Within transition-state theory on optB88-vdW//r2SCAN+rVV10, the reaction [C4H7O2]* + MoCl5 → Cl* + [C4H7O2]MoCl4* at a full inhibitor layer of butanoic acid (bound by nPrCOOH → C4H7O2* + ½ H2; 5.6 per nm²) on bare TiN(100) surface (cell footprint 1.78 nm², gas pressure set to 10 Pa) (remark: not checked against measurements; each molecule is taken to wait as the bound ion; from a constrained structure, not a true saddle; the adsorbed precursor is ionized, so this holds only at about one per cell; the final products' energy is unknown; with estimated vibrations) is found to have a base-10 logarithm of the per-site net rate in s⁻¹ at 250 °C, assuming no competing reactions of -24.5, a base-10 logarithm of the per-site net rate in s⁻¹ at 400 °C, assuming no competing reactions of -18.4 and a base-10 logarithm of the per-site net rate in s⁻¹ at 550 °C, assuming no competing reactions of -15.4.
Within transition-state theory on HSE06-D3(BJ)//r2SCAN+rVV10, the reaction imidazole* → imidazole at a full inhibitor layer of imidazole (bound by imidazole + OH* → C3H3N2* + H2O; 3.3 per nm²) on non-crystalline HfO2 with 6.7 surface OH groups per square nanometer (cell footprint 1.19 nm²) (remark: r2SCAN+rVV10 missed its lab check on layers' densities and losses; no saddle was found; one patch of a glass that a learned potential made; the loss may only thin the layer; with estimated vibrations) is found to have a base-10 logarithm of the per-site net rate in s⁻¹ at 150 °C, assuming no competing reactions of -3.9, a base-10 logarithm of the per-site net rate in s⁻¹ at 250 °C, assuming no competing reactions of 0.3, a base-10 logarithm of the per-site net rate in s⁻¹ at 350 °C, assuming no competing reactions of 3.1 and a base-10 logarithm of the per-site net rate in s⁻¹ at 450 °C, assuming no competing reactions of 5.1.
The reaction O-H* + Ru(tmm)(CO)3 → O-Ru(CO)3(tmm·H)* (Ru(tmm)(CO)3 = tricarbonyl(trimethylenemethane)ruthenium) at a full inhibitor layer of (3-aminopropyl)triethoxysilane (bound by APTES + H* → SiC7H18NO2* + C2H6O; 0.7 per nm²) on methylated amorphous SiO2 (a model of SiOCH), with 2.8 Si-CH3 and 1.4 OH per nm² (1.45 nm² cell, gas at 10 Pa) was studied in transition-state theory on HSE06-D3(BJ)//r2SCAN+rVV10 (remark: not checked against measurements; one patch of a glass that a learned potential made; the product can fall back, so it assumes a further step that takes 1 s; the slab may have a lower form; with estimated vibrations), where its base-10 logarithm of the per-site net rate in s⁻¹ at 150 °C, assuming no competing reactions equals -14.5, its base-10 logarithm of the per-site net rate in s⁻¹ at 250 °C, assuming no competing reactions equals -14.4 and its base-10 logarithm of the per-site net rate in s⁻¹ at 350 °C, assuming no competing reactions equals -14.3.
Within transition-state theory on optB88-vdW//r2SCAN+rVV10, the reaction Ru(EtCp)2 → C14H17Ru* + H* (by C-H scission, on the surface's metal atoms; Ru(EtCp)2 = bis(ethylcyclopentadienyl)ruthenium) at a full inhibitor layer of butanethiol (bound by BuSH → C4H9S* + ½ H2; 5.7 per nm²), less one molecule per cell, on Ru(0001) + (2×2)-O_hcp at θ = 1/4 (cell footprint 1.76 nm², gas pressure set to 10 Pa) (remark: not checked against measurements; an unconfirmed saddle; assumes that the H is carried off; the reference layer relaxed to a lower form; with estimated vibrations) is found to have a base-10 logarithm of the per-site net rate in s⁻¹ at 150 °C, assuming no competing reactions of -13.0, a base-10 logarithm of the per-site net rate in s⁻¹ at 250 °C, assuming no competing reactions of -10.7 and a base-10 logarithm of the per-site net rate in s⁻¹ at 350 °C, assuming no competing reactions of -9.0.